First-principles data

| Formula | Symmetry | Functional | Remark | Result |
|---|---|---|---|---|
| Mn3O2F2 | C2/m | r2SCAN | - | largest atomic moment 4.14 μB; magnetisation 0.00 T; lead of parallel spins over the best other order -119 meV per magnetic atom |
| BaNiN | Pnma | r2SCAN | - | largest atomic moment 0.49 μB; magnetisation 0.00 T; size of the spin polarisation at Fermi level 0.0 %; lead of parallel spins over the best other order -23 meV per magnetic atom |
| Pd<sub>2</sub>TiBO<sub>5</sub> | P4/nmm | r2SCAN | - | largest atomic moment 0.99 μB; magnetisation 0.00 T; size of the spin polarisation at Fermi level 0.0 %; lead of parallel spins over the best other order -24 meV per magnetic atom |
| MgHgCoWO<sub>6</sub> | P1 | r²SCAN+U | the magnetic order is undecided | largest atomic moment 2.97 μB; magnetisation 0.17 T; lead of parallel spins over the best other order 0.0 meV per magnetic atom |
| V<sub>2</sub>Co<sub>10</sub>PdPt<sub>3</sub> | Pmm2 | r2SCAN | - | largest atomic moment 2.11 μB; magnetisation 0.89 T; size of the spin polarisation at Fermi level 38 % |
| NbFeCo<sub>2</sub> | Fm-3m | r2SCAN | - | largest atomic moment 3.26 μB; magnetisation 1.44 T; size of the spin polarisation at Fermi level 11 %; lead of parallel spins over the best other order 84 meV per magnetic atom |
| CuZrF6 | P-1 | r2SCAN | - | largest atomic moment 0.81 μB; magnetisation 0.00 T; lead of parallel spins over the best other order -1 meV per magnetic atom |
| Ra2HfWO6 | I4/mmm | r²SCAN+U | - | largest atomic moment 0.92 μB; magnetisation 0.00 T; lead of parallel spins over the best other order -56 meV per magnetic atom |